DFT results

Eu2(CN2)Cl2 (space group C2/m, no. 12) by r2SCAN meta-GGA => Eu 5d orbital occupancy per atom 0.9, occupied Eu 5d band center relative to the valence band maximum -6.14 eV, Eu 4f orbital occupancy per atom 7.0, occupied Eu 4f band center relative to the valence band maximum -0.19 eV, C 2p orbital occupancy per atom 1.9, occupied C 2p band center relative to the valence band maximum -7.73 eV
Hf3NiPt2Zn3 (space group P-62m, no. 189) by r2SCAN meta-GGA => Hf 5d orbital occupancy per atom 3.2, Hf 5d-band center vs. EF (occupied states) -2.78 eV, Ni 3d orbital occupancy per atom 9.0, Ni 3d-band center vs. EF (occupied states) -1.89 eV, Pt 5d orbital occupancy per atom 8.9, Pt 5d-band center vs. EF (occupied states) -4.31 eV
Ba2Au4In3Bi (space group P-4m2, no. 115) by r2SCAN meta-GGA => In 5p orbital occupancy per atom 2.4, In 5p-band center vs. EF (occupied states) -2.75 eV, Bi 6s orbital occupancy per atom 1.9, Bi 6s-band center vs. EF (occupied states) -10.97 eV, Bi 6p orbital occupancy per atom 3.7, Bi 6p-band center vs. EF (occupied states) -2.89 eV
Sc3PtGa2AlGe2 (space group Amm2) by r2SCAN meta-GGA => Ge 4p orbital occupancy per atom 3.2, Ge 4p-band center vs. EF (occupied states) -3.66 eV
LaNiRhAl2 (space group P4/nmm, no. 129) by r2SCAN meta-GGA => Rh 4d orbital occupancy per atom 8.5, Rh 4d-band center vs. EF (occupied states) -2.67 eV, Al 3p orbital occupancy per atom 2.1, Al 3p-band center vs. EF (occupied states) -2.75 eV
NiPd3Te2 (space group Ibam) by r2SCAN meta-GGA => Te 5p orbital occupancy per atom 4.1, Te 5p-band center vs. EF (occupied states) -4.59 eV
Li3AuHg2In3 (space group P-62m, no. 189) by r2SCAN meta-GGA => In 5p orbital occupancy per atom 2.6, In 5p-band center vs. EF (occupied states) -2.88 eV
Sr2Pd2In (space group Fdd2, no. 43) by r2SCAN meta-GGA => Pd 4d orbital occupancy per atom 9.6, Pd 4d-band center vs. EF (occupied states) -2.76 eV, In 5s orbital occupancy per atom 1.4, In 5s-band center vs. EF (occupied states) -5.59 eV, In 5p orbital occupancy per atom 2.7, In 5p-band center vs. EF (occupied states) -1.90 eV
BaLa2ZnO5 (space group I4/mcm, no. 140) by r2SCAN meta-GGA => Zn 3d orbital occupancy per atom 9.9, occupied Zn 3d band center relative to the valence band maximum -4.89 eV, O 2p orbital occupancy per atom 5.0, occupied O 2p band center relative to the valence band maximum -1.66 eV
LaCoH6 (space group R-3m, no. 166) by r2SCAN meta-GGA => H 1s orbital occupancy per atom 1.1, occupied H 1s band center relative to the valence band maximum -2.83 eV
Cs4Re6S13 (space group C2/c) by r2SCAN+rVV10 => Cs 5p orbital occupancy per atom 6.0, occupied Cs 5p band center relative to the valence band maximum -8.63 eV, Re 5d orbital occupancy per atom 5.5, occupied Re 5d band center relative to the valence band maximum -3.52 eV, S 3p orbital occupancy per atom 4.6, occupied S 3p band center relative to the valence band maximum -3.38 eV
Ba(C2H2O4)(C2O4)·2H2O (space group C2/c, no. 15) by r2SCAN+rVV10 => O 2p orbital occupancy per atom 4.8, occupied O 2p band center relative to the valence band maximum -3.34 eV